DFT results

Formula, System, Functional, Remark, Mean ICOHP of the intact back bonds to Cu before the modification (surface Cu bonded to 2 Br of the added atoms) [eV], Mean ICOHP of the intact back bonds to Cu after the modification (surface Cu bonded to 2 Br of the added atoms) [eV]
"Br-covered Cu(110) at a coverage of 16.7 Br atoms/nm², starting from the clean surface", 0.72 nm² surface cell, r2SCAN+rVV10, "a rebuilt layer, which a real surface needn't reach; from a provisional projection", -0.87, -0.77